DFT results

Q: What does DFT-HSE06 give for orthorhombic BiNb<sub>2</sub>O<sub>6</sub>F (Imma)?
A: The calculated band gap is 3.5 eV.

Q: What does DFT-r2SCAN give for cubic MoGa<sub>4</sub> (Im-3m)?
A: The density is 6.26 g/cm³, the energy above competing phases is -41 meV/atom, the cohesive energy is 3.57 eV/atom and the states at Fermi level is 0.04 per eV per atom.

Task: estimate the r²SCAN+U+rVV10 result for orthorhombic MnFeSiO<sub>4</sub> (Pnma).
Answer: bulk modulus 140 GPa

Q: What does AFQMC on the volume (against r²SCAN+rVV10) give for trigonal CaCd<sub>2</sub>P<sub>2</sub> (P-3m1)?
A: The correction by AFQMC to the volume is -0.2 %.

Task: estimate the DFT-r2SCAN result for the (21-30) surface of RbScO2 (P63/mmc).
Answer: surface energy 0.7 J/m2

Q: What does r²SCAN+U give for tetragonal Gd<sub>2</sub>Ni<sub>2</sub>O<sub>5</sub> (P4/mmm)?
A: The density is 8.18 g/cm³ and the energy above competing phases is 276 meV/atom.

Task: estimate the DFT-r2SCAN result for monoclinic Mg<sub>7</sub>Al<sub>22</sub>O<sub>40</sub> (Cm).
Answer: calculated band gap 3.7 eV

Task: estimate the DFT-r2SCAN result for GeSeS (P21/c).
Answer: formation energy -0.3 eV/atom